Computed values

Crystal & Symmetry & Case & Theory & Remark & Electron affinity [eV] \\
\hline
Gd11Y5O24(001) surface & C2 & outermost layer GdO3, subsurface 2 Gd, from the bulk band edges & HSE06 hybrid DFT & - & 0.2 \\
Cs2CoO3 & Cmce & (010) surface, ending in Cs over O, from the bulk band edges & HSE06 hybrid DFT & - & 1.1 \\
SrGa2O4(100) surface & P21/c & outermost layer O, subsurface Sr, from the bulk band edges & HSE06 hybrid DFT & - & 2.2 \\
Rb2AgVS4(001) surface & Fddd & outermost layer Rb, subsurface 2 S, from the bulk band edges & r²SCAN+rVV10 & - & 3.1 \\
TmBi2O4Br(102) surface & P4/mmm & outermost layer O, subsurface O and Bi, from the bulk band edges & r2SCAN meta-GGA & 4f levels left out & 4.1 \\
β-LiGaO2(010) surface & - & outermost layer LiGaO2, subsurface LiGaO2, from the bulk band edges & r2SCAN meta-GGA & - & 3.2 \\
CaNbF6(11-1) surface & C2/m & outermost layer F, subsurface CaNbF4, from the bulk band edges & HSE06 hybrid DFT & - & 3.5 \\
C20H26O16Zn2 & P-1 & (1-10) surface, ending in O (out of ZnC3HO2) over H, C, O, ZnC3HO (out of ZnC3HO2) and CO, from the bulk band edges & r²SCAN+rVV10 & - & 3.2 \\
Ba4TiP4(110) surface & P-43n & outermost layer Ba, subsurface P, Ba, BaP, TiP, Ba, P (out of BaP) and BaP, from the bulk band edges & HSE06 hybrid DFT & - & 1.0 \\
AlNb4Te4Se4(311) surface & F-43m & outermost layer Nb, subsurface Se, Se (out of TeSe2) and Nb, from the bulk band edges & HSE06 hybrid DFT & - & 3.7 \\
C14H16N2O8Zn(110) surface & P-1 & outermost layer 2 H (out of 3 H), subsurface H, from the bulk band edges & HSE06 hybrid DFT & - & 3.6 \\
DyMoB4(010) surface & Pbam & outermost layer B, subsurface B and Dy, from the bulk band edges & HSE06 hybrid DFT & 4f levels left out & 4.1 \\